DFT results

[PET-OMat-S (machine-learned potential)] BeCd2Te3 (space group Cc): cell volume per atom = 31.0 Å3/atom
[DFT-PBEsol] K2CdSnS4 (space group I-42m), external pressure of 4.5 GPa: lowest optical phonon frequency at Γ (imaginary shown as negative) = 70.07 cm^-1, direction-averaged optical dielectric constant = 5.774, directionally averaged long-wavelength refractive index = 2.403, double refraction (n_e − n_o) = 0.315